compound	symmetry	experimental value	functional	result
IrInAs	F-43m	-	r²SCAN	mass density 10.75 g cm⁻³; ΔE vs. competing phases 297 meV/atom; cohesive energy (E$_{coh}$) 4.25 eV atom⁻¹; total DOS at the Fermi energy 0.52 per eV per atom
rhombohedral Zn$_{3}$BeSi$_{2}$O$_{8}$	R3, #146	-	r²SCAN	mass density 4.05 g cm⁻³; ΔE vs. competing phases 18 meV/atom; cohesive energy (E$_{coh}$) 5.31 eV atom⁻¹
hexagonal ScRhSn	P$\bar{6}$2m, #189	-	r²SCAN	mass density 7.91 g cm⁻³; cohesive energy (E$_{coh}$) 5.15 eV atom⁻¹; total DOS at the Fermi energy 0.524 per eV per atom
trigonal SrGe$_{8}$	P$\bar{3}$m1, #164	-	HSE06	mass density 5.16 g cm⁻³; ΔE vs. competing phases 32 meV/atom
cubic Co$_{2}$NbSn	Fm$\bar{3}$m, #225	density 9.43 g/cm³ (AlCu2Mn type, X-ray density)	r²SCAN	mass density 9.36 g cm⁻³; cohesive energy (E$_{coh}$) 4.92 eV atom⁻¹; total DOS at the Fermi energy 0.348 per eV per atom
tetragonal Tl$_{2}$BaSnTe$_{4}$	P$\bar{4}$2$_{1}$c, #114	-	r²SCAN+rVV10	mass density 6.90 g cm⁻³; cohesive energy (E$_{coh}$) 3.32 eV atom⁻¹
monoclinic Na$_{2}$Ni$_{2}$Co$_{3}$AlO$_{12}$	C2/m, #12	-	r²SCAN	mass density 4.11 g cm⁻³; ΔE vs. competing phases 26 meV/atom; cohesive energy (E$_{coh}$) 4.70 eV atom⁻¹; total DOS at the Fermi energy 0.03 per eV per atom
monoclinic Mo$_{2}$O$_{6}$·H$_{2}$O	Cm, #8	-	r²SCAN	mass density 3.66 g cm⁻³; ΔE vs. competing phases 16 meV/atom; cohesive energy (E$_{coh}$) 5.03 eV atom⁻¹
tetragonal Sr$_{2}$CaLaIr	P4/mmm, #123	-	r²SCAN	mass density 4.50 g cm⁻³; ΔE vs. competing phases 41 meV/atom; cohesive energy (E$_{coh}$) 3.64 eV atom⁻¹; total DOS at the Fermi energy 0.65 per eV per atom
tetragonal Zn$_{5}$SeS$_{4}$	I$\bar{4}$, #82	-	r²SCAN	mass density 4.40 g cm⁻³; ΔE vs. competing phases 4 meV/atom; cohesive energy (E$_{coh}$) 3.12 eV atom⁻¹
tetragonal Tl$_{3}$PbZrTe$_{4}$I	P4$_{1}$, #76	-	r²SCAN+rVV10	mass density 7.39 g cm⁻³; ΔE vs. competing phases 38 meV/atom; cohesive energy (E$_{coh}$) 3.40 eV atom⁻¹
orthorhombic HgTa$_{2}$O$_{6}$	Pbcn, #60	-	r²SCAN	mass density 9.35 g cm⁻³; ΔE vs. competing phases 36 meV/atom; cohesive energy (E$_{coh}$) 6.20 eV atom⁻¹
Y2TeSe	R-3m	-	r²SCAN+rVV10	mass density 6.07 g cm⁻³; ΔE vs. competing phases 41 meV/atom; cohesive energy (E$_{coh}$) 5.28 eV atom⁻¹; total DOS at the Fermi energy 0.37 per eV per atom
AlTi$_{4}$N$_{3}$ MAX phase	-	density 4.7 g/cm³ (413 MAX phase)	PBEsol	mass density 4.89 g cm⁻³; ΔE vs. competing phases -22 meV/atom; total DOS at the Fermi energy 0.15 per eV per atom
CsZn2As2	I4/mmm	-	r²SCAN	mass density 5.35 g cm⁻³; ΔE vs. competing phases 18 meV/atom; cohesive energy (E$_{coh}$) 2.32 eV atom⁻¹; total DOS at the Fermi energy 0.27 per eV per atom
SbS2	Fd-3m	-	r²SCAN+rVV10	mass density 4.38 g cm⁻³; ΔE vs. competing phases 111 meV/atom; cohesive energy (E$_{coh}$) 3.14 eV atom⁻¹; total DOS at the Fermi energy 0.51 per eV per atom
Al3AsS6	P63	-	r²SCAN	mass density 2.33 g cm⁻³; cohesive energy (E$_{coh}$) 4.08 eV atom⁻¹
tetragonal Ag$_{2}$ZnSiTe$_{4}$	I$\bar{4}$2m, #121	-	r²SCAN	mass density 5.68 g cm⁻³; ΔE vs. competing phases 26 meV/atom; cohesive energy (E$_{coh}$) 2.82 eV atom⁻¹
rhombohedral NiTe	R3m, #160	NiTe (NiAs type, P63/mmc): density 8.08 g/cm³ (powder, pycnometry)	r²SCAN	mass density 7.97 g cm⁻³; ΔE vs. competing phases 5 meV/atom; total DOS at the Fermi energy 0.54 per eV per atom
monoclinic ZnBeVBO$_{6}$	C2, #5	-	r²SCAN	mass density 3.80 g cm⁻³; ΔE vs. competing phases 143 meV/atom; cohesive energy (E$_{coh}$) 5.65 eV atom⁻¹
orthorhombic Mo$_{4}$C$_{15}$O$_{4}$N$_{3}$Cl$_{8}$	Amm2, #38	-	r²SCAN+rVV10	mass density 3.33 g cm⁻³; ΔE vs. competing phases 109 meV/atom; cohesive energy (E$_{coh}$) 5.80 eV atom⁻¹; total DOS at the Fermi energy 0.30 per eV per atom
dibasic lead sulfate (Pb$_{3}$O$_{2}$(SO$_{4}$))	P2$_{1}$/m, #11	density 7.63 g/cm³ (β, monoclinic, calculated from X-ray cell)	r²SCAN	mass density 7.50 g cm⁻³; ΔE vs. competing phases 7 meV/atom; cohesive energy (E$_{coh}$) 4.31 eV atom⁻¹
cubic Ba$_{7}$Ru$_{8}$O$_{24}$	Pm$\bar{3}$m, #221	-	r²SCAN	mass density 7.03 g cm⁻³; ΔE vs. competing phases 59 meV/atom; cohesive energy (E$_{coh}$) 5.31 eV atom⁻¹; total DOS at the Fermi energy 0.16 per eV per atom
hexagonal Hf$_{2}$CdN	P6$_{3}$/mmc, #194	-	r²SCAN	mass density 12.00 g cm⁻³; ΔE vs. competing phases 2 meV/atom; cohesive energy (E$_{coh}$) 5.72 eV atom⁻¹; total DOS at the Fermi energy 0.33 per eV per atom
rock salt AgF	-	density 7.076 g/cm³ (rock salt (B1)), cohesive energy 2.95 eV per atom (six-coordinate structure)	r²SCAN+rVV10	mass density 7.23 g cm⁻³; ΔE vs. competing phases 30 meV/atom; cohesive energy (E$_{coh}$) 3.17 eV atom⁻¹
orthorhombic CsBa$_{2}$GaTe$_{4}$	Pnma, #62	-	r²SCAN+rVV10	mass density 5.27 g cm⁻³; ΔE vs. competing phases 70 meV/atom; cohesive energy (E$_{coh}$) 3.72 eV atom⁻¹
tetragonal Ta$_{2}$N$_{3}$	P$\bar{4}$m2, #115	-	r²SCAN+rVV10	mass density 13.21 g cm⁻³; ΔE vs. competing phases 6 meV/atom; cohesive energy (E$_{coh}$) 7.55 eV atom⁻¹; total DOS at the Fermi energy 0.20 per eV per atom
Sn5Te6	R-3m	-	r²SCAN	mass density 6.27 g cm⁻³; ΔE vs. competing phases -1 meV/atom; cohesive energy (E$_{coh}$) 2.97 eV atom⁻¹; total DOS at the Fermi energy 0.44 per eV per atom
cubic AuGe$_{4}$P$_{3}$	P$\bar{4}$3m, #215	-	r²SCAN+rVV10	mass density 5.42 g cm⁻³; ΔE vs. competing phases 215 meV/atom; cohesive energy (E$_{coh}$) 3.69 eV atom⁻¹; total DOS at the Fermi energy 0.21 per eV per atom
hexagonal Cu$_{3}$Sn$_{2}$Sb	P6$_{3}$/mmc, #194	-	r²SCAN+rVV10	mass density 8.19 g cm⁻³; ΔE vs. competing phases 6 meV/atom; cohesive energy (E$_{coh}$) 3.69 eV atom⁻¹; total DOS at the Fermi energy 0.37 per eV per atom
tetragonal Zr$_{3}$CuAu$_{5}$	I4mm, #107	-	r²SCAN	mass density 13.36 g cm⁻³; ΔE vs. competing phases 36 meV/atom; cohesive energy (E$_{coh}$) 4.78 eV atom⁻¹; total DOS at the Fermi energy 0.33 per eV per atom
monoclinic SiTe$_{2}$O$_{8}$	P2$_{1}$, #4	-	r²SCAN+rVV10	mass density 5.87 g cm⁻³; ΔE vs. competing phases 118 meV/atom; cohesive energy (E$_{coh}$) 4.42 eV atom⁻¹